Computed values

ZnCdAl3GaO8 [P-1] / HSE06 / average nearest-neighbor distance around Al (CN = 4): 1.855 angstrom
ordered Al$_{0.25}$In$_{0.25}$Ga$_{0.5}$As$_{0.75}$Sb$_{0.25}$ [Amm2] / r²SCAN / average nearest-neighbor distance around Al (CN = 4): 2.538 angstrom
Al3GaAsSb3 [Pmm2] / HSE06 / average nearest-neighbor distance around Al (CN = 4): 2.628 angstrom
Al3GaP2Sb2 [Pm] / HSE06 / average nearest-neighbor distance around Al (CN = 4): 2.526 angstrom / average nearest-neighbor distance around Ga (CN = 4): 2.502 angstrom
ordered KAl$_{0.5}$Ga$_{0.5}$S$_{2}$ [C2] / r²SCAN / average nearest-neighbor distance around Al (CN = 4): 2.263 angstrom / average nearest-neighbor distance around Ga (CN = 4): 2.286 angstrom
Ca$_{2}$AlSn$_{3}$Ge$_{4}$ [Cm] / r²SCAN / average nearest-neighbor distance around Al (CN = 4): 2.677 angstrom / average nearest-neighbor distance around Sn (CN = 4): 2.775 angstrom
Lu4Pt4AlGa [C2/m] / r²SCAN / average nearest-neighbor distance around Al (CN = 4): 2.551 angstrom / average nearest-neighbor distance around Ga (CN = 4): 2.611 angstrom
ordered CuAlS$_{0.5}$Te$_{1.5}$ [C2] / r²SCAN / average nearest-neighbor distance around Al (CN = 4): 2.547 angstrom
BaAlGaSiSe$_{6}$ [P1] / r²SCAN / average nearest-neighbor distance around Al (CN = 4): 2.393 angstrom
In$_{2}$Al$_{3}$GaAs$_{4}$P$_{2}$ [Cm] / HSE06 / average nearest-neighbor distance around Al (CN = 4): 2.456 angstrom / average nearest-neighbor distance around Ga (CN = 4): 2.473 angstrom
ordered In$_{0.5}$Al$_{0.5}$S$_{0.5}$Se$_{0.5}$ [Pm] / HSE06+D3 / average nearest-neighbor distance around Al (CN = 4): 2.450 angstrom
ordered In$_{0.25}$Al$_{0.5}$Ga$_{0.25}$P$_{0.75}$As$_{0.25}$ [Amm2] / HSE06 / average nearest-neighbor distance around Al (CN = 4): 2.403 angstrom
AlGa3P2Sb2 [C2] / HSE06 / average nearest-neighbor distance around Al (CN = 4): 2.517 angstrom / average nearest-neighbor distance around Ga (CN = 4): 2.514 angstrom